DFT results

Formula, Symmetry, Theory, Reflectance (λ = 450 nm) [%], Reflectance (λ = 550 nm) [%], Reflectance (λ = 633 nm) [%], Reflectance (λ = 650 nm) [%]
Ca3Mg5Ag, P-62m, DFT-r2SCAN, 72, 77, 73, 74